Calculated properties

Formula & Symmetry & Functional & Result \\
\hline
La2PdGa12 & P4/nbm, no. 125 & r²SCAN & occupation n_4s per Ga atom 1.0; occupied Ga 4s band center relative to the Fermi level -6.63 eV; occupation n_4p per Ga atom 2.0; occupied Ga 4p band center relative to the Fermi level -3.59 eV \\
MnPd14Ga & P4/mmm, no. 123 & r²SCAN & occupation n_4p per Ga atom 2.0; occupied Ga 4p band center relative to the Fermi level -3.93 eV \\
Y2Cu4InGe3 & P-4m2, no. 115 & r²SCAN & occupation n_5p per In atom 2.4; occupied In 5p band center relative to the Fermi level -3.88 eV; occupation n_4s per Ge atom 1.4; occupied Ge 4s band center relative to the Fermi level -9.08 eV; occupation n_4p per Ge atom 3.3; occupied Ge 4p band center relative to the Fermi level -3.30 eV \\
Mn5Co6Ge & Immm, no. 71 & r²SCAN & occupation n_4p per Ge atom 3.3; occupied Ge 4p band center relative to the Fermi level -4.42 eV \\
LaTa2Fe9 & R-3m, no. 166 & r²SCAN & occupation n_3d per Fe atom 6.7; occupied Fe 3d band center relative to the Fermi level -2.59 eV \\
Sr2AuUS5 & Cmc21 & r²SCAN & occupation n_5d per Au atom 9.5; occupied Au 5d band center relative to the Fermi level -3.69 eV; occupation n_6d per U atom 2.6; occupation n_5f per U atom 2.8; occupied U 5f band center relative to the Fermi level -1.21 eV; occupation n_3p per S atom 4.8 \\
Ba2PdPt4Sn3 & P-4m2, no. 115 & r²SCAN & occupation n_5p per Ba atom 6.0; occupied Ba 5p band center relative to the Fermi level -13.29 eV; occupation n_4d per Pd atom 9.4; occupied Pd 4d band center relative to the Fermi level -2.21 eV; occupation n_5d per Pt atom 9.2; occupied Pt 5d band center relative to the Fermi level -3.11 eV \\
Yb2YSbO6 & P21/c & r²SCAN & occupation n_5d per Yb atom 0.9; occupied Yb 5d band center relative to the Fermi level -6.44 eV; occupation n_4f per Yb atom 13.8; occupied Yb 4f band center relative to the Fermi level -0.19 eV; occupation n_4d per Y atom 1.3; occupied Y 4d band center relative to the Fermi level -6.57 eV \\
PdAg8 & I4/mmm, no. 139 & r²SCAN & occupation n_4d per Pd atom 9.6; occupied Pd 4d band center relative to the Fermi level -2.16 eV; occupation n_4d per Ag atom 9.9; occupied Ag 4d band center relative to the Fermi level -4.67 eV \\
NiAgSn6 & R-3, no. 148 & r²SCAN & occupation n_5p per Sn atom 2.4; occupied Sn 5p band center relative to the Fermi level -3.11 eV \\
Ti3Fe2Ga & P4/mmm, no. 123 & r²SCAN & occupation n_3d per Ti atom 2.9; occupied Ti 3d band center relative to the Fermi level -2.02 eV; occupation n_3d per Fe atom 6.9; occupied Fe 3d band center relative to the Fermi level -2.10 eV; occupation n_4s per Ga atom 1.2; occupied Ga 4s band center relative to the Fermi level -7.10 eV \\
MgNiSi3 & Cmmm & r²SCAN & occupation n_3d per Ni atom 8.9; occupied Ni 3d band center relative to the Fermi level -3.13 eV; occupation n_3p per Si atom 3.1; occupied Si 3p band center relative to the Fermi level -4.26 eV \\
Pd7InBi2 & I4/mmm & r²SCAN & occupation n_4d per Pd atom 9.4; occupied Pd 4d band center relative to the Fermi level -2.77 eV; occupation n_5s per In atom 1.1; occupied In 5s band center relative to the Fermi level -6.13 eV; occupation n_5p per In atom 1.9; occupied In 5p band center relative to the Fermi level -3.74 eV \\
Ag4Sb3Te8 & C2/m, no. 12 & r2SCAN+rVV10 & occupation n_4d per Ag atom 9.8; occupied Ag 4d band center relative to the Fermi level -4.38 eV; occupation n_5s per Sb atom 1.9; occupied Sb 5s band center relative to the Fermi level -9.19 eV; occupation n_5p per Sb atom 2.8; occupation n_5s per Te atom 1.9 \\
C10H24Mn2O14 & P-1, no. 2 & r2SCAN+rVV10 & occupation n_3d per Mn atom 5.2; mean energy of the filled manganese 3d states measured from the valence band edge -1.56 eV; occupation n_1s per H atom 0.5; mean energy of the filled hydrogen 1s states measured from the valence band edge -6.95 eV; occupation n_2p per C atom 2.5; mean energy of the filled carbon 2p states measured from the valence band edge -6.21 eV \\
Eu3PbN & Pm-3m, no. 221 & r2SCAN+rVV10 & occupation n_5d per Eu atom 1.4; occupied Eu 5d band center relative to the Fermi level -1.77 eV; occupation n_4f per Eu atom 6.7; occupied Eu 4f band center relative to the Fermi level -0.35 eV; occupation n_6s per Pb atom 1.4; occupied Pb 6s band center relative to the Fermi level -7.96 eV \\
ZrPd2 & I4/mmm, no. 139 & r²SCAN & occupation n_4d per Zr atom 2.8; occupied Zr 4d band center relative to the Fermi level -2.47 eV; occupation n_4d per Pd atom 9.3; occupied Pd 4d band center relative to the Fermi level -3.08 eV \\
LaNi4Ga & Cmmm, no. 65 & r²SCAN & occupation n_4s per Ga atom 1.2; occupied Ga 4s band center relative to the Fermi level -7.40 eV; occupation n_4p per Ga atom 2.5; occupied Ga 4p band center relative to the Fermi level -3.43 eV \\
K2UO2Se2 & C2/m, no. 12 & r²SCAN & occupation n_2p per O atom 4.3; mean energy of the filled oxygen 2p states measured from the valence band edge -3.82 eV; occupation n_4p per Se atom 4.7; mean energy of the filled selenium 4p states measured from the valence band edge -0.89 eV \\
RbPu(SO4)2 & P2/c, no. 13 & r2SCAN+U & occupation n_4p per Rb atom 6.0; mean energy of the filled rubidium 4p states measured from the valence band edge -10.12 eV; occupation n_6d per Pu atom 1.1; mean energy of the filled plutonium 6d states measured from the valence band edge -6.37 eV; occupation n_5f per Pu atom 5.2; mean energy of the filled plutonium 5f states measured from the valence band edge -0.80 eV \\
Gd2Au2Sn & P4/mbm, no. 127 & r²SCAN & occupation n_5s per Sn atom 1.5; occupied Sn 5s band center relative to the Fermi level -7.42 eV; occupation n_5p per Sn atom 2.9; occupied Sn 5p band center relative to the Fermi level -2.58 eV \\
ZrTi2PdN & P4/mmm & r²SCAN & occupation n_2p per N atom 4.1; occupied N 2p band center relative to the Fermi level -5.36 eV \\
TiNbO4 & Cmmm, no. 65 & r2SCAN+U & occupation n_3d per Ti atom 2.0; occupied Ti 3d band center relative to the Fermi level -4.73 eV; occupation n_4d per Nb atom 2.6; occupied Nb 4d band center relative to the Fermi level -6.29 eV; occupation n_2p per O atom 4.9; occupied O 2p band center relative to the Fermi level -5.51 eV \\
4H-BaMnO2 & - & r2SCAN+U & occupation n_5p per Ba atom 5.9; mean energy of the filled barium 5p states measured from the valence band edge -12.03 eV; occupation n_3d per Mn atom 5.2; mean energy of the filled manganese 3d states measured from the valence band edge -2.88 eV; occupation n_2p per O atom 5.3; mean energy of the filled oxygen 2p states measured from the valence band edge -2.90 eV \\